{"formula": "YSc6InN8", "sg": "C2/m, #12", "xc": "PET-MAD-S 1.6 (machine-learned potential)", "remark": "without LO-TO splitting", "highest phonon wavenumber at q = 0 (without LO–TO splitting) [cm-1]": 638}
{"formula": "PbTi2SnO6", "sg": "P4/mmm, #123", "case": "pressure: 4.5 GPa", "xc": "PBE", "directional harmonic mean hole mass ⟨1/mh*⟩⁻¹ [m_0]": 0.399}
{"formula": "TiSi3O8", "sg": "R3m, #160", "case": "[1-100] axis strained uniaxially by -1.5%", "xc": "PBEsol", "directional harmonic mean hole mass ⟨1/mh*⟩⁻¹ [m_0]": 1.443, "energy relative to the unstrained structure [meV atom⁻¹]": 1.469, "uniaxial stress (+ tensile, − compressive) [GPa]": -1.609}
{"formula": "Sn2HfSiO8", "sg": "Cmm2, #35", "xc": "PBEsol", "cell volume per atom [Å³ per atom]": 11.1}
{"formula": "In3AlAsSb3", "sg": "Pmm2, #25", "xc": "PBE", "a [Å]": 4.537, "lattice constant b [Å]": 4.538, "c-axis lattice parameter [Å]": 12.86, "density [g/cm3]": 5.091, "mean nearest-neighbour distance [Å]": 2.748}
{"formula": "InGa2AlO6", "sg": "Cm, #8", "xc": "PBE", "cell volume per atom [Å³ per atom]": 11.5}
{"formula": "YGa2AlAs4", "sg": "Pm, #6", "xc": "HSE06@PBE", "calculated min. direct gap [eV]": 0.944}
{"formula": "γ-TeO2", "case": "+1.5% (001) biaxial strain, out-of-plane dimension fixed", "xc": "PBE", "energy relative to the unstrained structure [meV atom⁻¹]": 0.426, "average in-plane normal stress (+ tensile, − compressive) [GPa]": 0.565}
{"formula": "Ti2Mo9Cu", "sg": "C2/m, #12", "xc": "EAM (force field)", "cell volume per atom [Å³ per atom]": 15.7}
{"formula": "La4Hf3O12", "sg": "R-3, #148", "xc": "PBE", "cell volume per atom [Å³ per atom]": 13.9}
{"formula": "CdBe4S4Te", "sg": "R3m, #160", "xc": "MACE-MPA-0 (machine-learned potential)", "remark": "without LO-TO splitting", "highest phonon wavenumber at q = 0 (without LO–TO splitting) [cm-1]": 588}
{"formula": "SnGeN2", "sg": "Ima2, #46", "case": "+3% equibiaxial strain in (010)", "xc": "PBE", "a [Å]": 5.879, "lattice constant b [Å]": 7.679, "c-axis lattice parameter [Å]": 5.309, "density [g/cm3]": 6.079, "mean nearest-neighbour distance [Å]": 1.995, "shortest bond length from N to its first coordination sphere [Å]": 1.866}
{"formula": "ZnSnO3", "sg": "R32, #155", "case": "relaxed from the R32 structure", "xc": "PBEsol", "cell volume per atom [Å³ per atom]": 11.4}
{"formula": "SnGeO4", "sg": "Pmn21, #31", "case": "[001], [100] shear strain component = +3.38%", "xc": "HSE06@PBE", "calculated band-gap energy [eV]": 2.36}
{"formula": "cubic CsCdCl3", "sg": "Pm-3m", "xc": "SevenNet-0 (machine-learned potential)", "VRH shear modulus G [GPa]": 12.12, "aggregate Young's modulus Y (VRH) [GPa]": 32.19, "single-crystal elastic constant C11 [GPa]": 51.28, "single-crystal elastic constant C12 [GPa]": 21.09, "single-crystal elastic constant C44 [GPa]": 10.46, "νH": 0.328}
{"formula": "NbCo6Ge4Si2", "sg": "P-6m2, #187", "xc": "vdW-DF-cx", "cell volume per atom [Å³ per atom]": 12.4}